r²SCAN+rVV10 predicts that a surface Ta atom (bonded to 10 Ta, and to Si of the adsorbate; level with the adsorbate-free surface's top heavy atom) beside the adsorbed product of the step SiH2Cl* → SiH2* + Cl* (earlier: SiH2Cl2 dissociates at its bond to Cl) on clean Ta(110) (coverage 0.81 per nm²) (remark: the product may have lower forms) has a shortest Ta–Ta bond of 2.75 angstrom, a Ta-Ta bond length (max) of 3.33 angstrom and a Ta–Si(ads) bond length of 2.56 angstrom.